DFT results

At the HSE level, the (100) surface of VO (P4/nmm) (9.8 Å film) shows a calculated band gap of 0.0 eV.
At the HSE level, the (100) surface of La3B4 (Immm) (4.8 Å film) shows a calculated band gap of 0.0 eV.